[PBE0@PBE] monoclinic Hf2ZrS6 [C2/m, no. 12], -4.5% biaxial strain in the (001) plane: calculated band gap = 1.9 eV
[revPBE] tetragonal Mn3Ga: magnetic moment = 0.4 μ_B/atom [lab value: saturation moment per atom 0.26 μB (D022)]
[DFT-PBE] orthorhombic K2CuAs [Cmcm, no. 63]: lowest zone-centre optic mode frequency (negative when imaginary) = 62.23 1/cm
[PET-OMat-S+D3(BJ) (machine-learned potential)] orthorhombic ZrGe3O8 [Pmmm, no. 47]: mean atomic volume = 11 A^3/atom
[HSEsol] triclinic TeSe [P1, no. 1], P1 order with 33% unlike pairs (remark: doubtful: it includes the strain energy of another functional's geometry): configurational energy relative to the ordered C2 structure containing 100% unlike pairs = 35.60 meV per atom
[DFT-PBEsol] tetragonal HfVN2 [P4/mmm, no. 123], spins alternating (100) planes: electronic density of states near the Fermi level (within about 0.4 eV) = 0.565 states/eV per atom, largest local magnetic moment (spin contribution) = 1.341 μ_B, energy relative to the solution obtained from ferromagnetic initial spins = -35.37 meV per V atom
[MACE-MPA-0 (machine-learned potential)] monoclinic ordered Cs0.5Rb0.5Cl4 [Pc, no. 7], -0.75% biaxial strain in the (100) plane: mean atomic volume = 35 A^3/atom
[DFT-PBE] orthorhombic K3SbS4 [Cmc21, no. 36], +2% biaxial strain in the (001) plane, other dimensions held: direction-averaged hole mass mh (harmonic mean) = 1.996 mₑ, strain energy = 2.256 meV per atom, average in-plane normal stress (+ tensile, − compressive) = 0.620 GPa
[rev-vdW-DF2] Mn5FeSn2 [Amm2] (remark: doubtful: it includes the strain energy of another functional's geometry): formation energy per atom = 0.1 eV atom⁻¹
[DFT-PBE] tetragonal HfWC2 [P4/mmm, no. 123]: density = 14.13 g cm⁻³, average nearest-neighbour interatomic distance = 2.237 angstrom, cell parameter a = 3.185 angstrom, lattice constant c = 4.473 angstrom, mean bond length between the W site and its 6 nearest neighbours = 2.247 angstrom
[DFT-r2SCAN] monoclinic ordered Mg0.5Zn0.5O [C2/m, no. 12]: shortest Zn–neighbor distance in the first coordination shell = 2.114 angstrom, longest Zn–neighbour distance in the first coordination sphere = 2.134 angstrom
[DFT-PBE] rhombohedral Ba2LaTaO6 [R-3, no. 148], +1.5% biaxial strain in the (0001) plane: strain energy = 4.761 meV per atom, average in-plane normal stress (+ tensile, − compressive) = 3.089 GPa
[HSE06@PBE] T1-phase NaNbO3, -3% biaxial strain in the (001) plane: calculated band gap = 3.6 eV [lab value: unstrained NaNbO3 (Pbcm): band gap 3.48 eV]
[DFT-r2SCAN] CuPt-ordered In0.5Al0.5P [R3m, no. 160]: direction-averaged hole mass mh (harmonic mean) = 0.286 mₑ
[DFT-PBEsol] Pt2NCl [P-4m2], +1.6% biaxial strain in the (001) plane: calculated band gap = 0.0 eV
[DFT-PBE] rhombohedral Mg3Zn4S2Se5 [R3m, no. 160]: direction-averaged hole mass mh (harmonic mean) = 0.395 mₑ
[DFT-r2SCAN] Ti3NiSi4 [Pm], +1.5% uniaxial strain along [010], other dimensions held: electronic density of states near the Fermi level (within about 0.2 eV) = 0.541 states/eV per atom
[DFT-PBE] cubic SrZrO3 [Pm-3m, no. 221]: polycrystalline Poisson's ratio ν (Hill average) = 0.253, longitudinal wave speed cL in a polycrystal = 7.260 km/s, aggregate shear-wave velocity VS = 4.177 km/s, Debye temperature (elastic) = 566.9 K [lab value: SrZrO3 (Pnma): Poisson's ratio 0.25]
[revPBE+D3(BJ)] hexagonal Rb5CuSe3 [P-62m, no. 189]: effective mass of electrons = 0.27 mₑ
[DFT-PBE] cubic MnFeTi4O8 [F-43m, no. 216], -2% biaxial strain in the (001) plane: electronic density of states near the Fermi level (within about 0.4 eV) = 0.583 states/eV per atom, spin polarization around the Fermi energy = -48.79 %, largest local magnetic moment (spin contribution) = 4.219 μ_B
[SCAN] B2 ScAg [Pm-3m, no. 221]: electronic density of states near the Fermi level (within about 0.2 eV) = 0.667 states/eV per atom, average Fermi velocity = 5.679 10⁵ m/s
[DFT-PBEsol] tetragonal SrBaTi2O6 [P4/mmm, no. 123], +2% biaxial strain in the (001) plane: average in-plane normal stress (+ tensile, − compressive) = 6.724 GPa
[DFT-PBE] monoclinic PtCu3Sn4 [P2/m, no. 10], +1% biaxial strain in the (010) plane: cell parameter a = 5.272 angstrom, unit-cell edge length b = 4.167 angstrom, lattice constant c = 7.263 angstrom, density = 8.957 g cm⁻³, average nearest-neighbour interatomic distance = 2.680 angstrom, shortest Sn–neighbor distance in the first coordination shell = 2.722 angstrom
[DFT-PBE] double perovskite Sr2CuWO6, +3% uniaxial strain along [100] (remark: doubtful): magnetic moment = 0.1 μ_B/atom